Calculated properties

| Formula | Case | Functional | Remark | Initial-state adsorption energy ΔE_ads (negative if energetically favourable) [eV] |
|---|---|---|---|---|
| SiO2(101) (α-cristobalite, 4.9 single silanols/nm²) | reaction O-Zr(NEtMe)3* + NH2 → O-Zr(NEtMe)2(NMeCHMe)* + NH3 (hydrogen abstraction by a radical; following O-H* + Zr(NEtMe)4 → O-Zr(NEtMe)3* + HNEtMe; the grafted Zr is bonded to one O and one OH of the surface), calculated in a cell of 1.63 square nanometers | HSE06-D3(BJ)//r²SCAN+rVV10 | not checked against measurements; no other adsorption site was searched | -0.10 |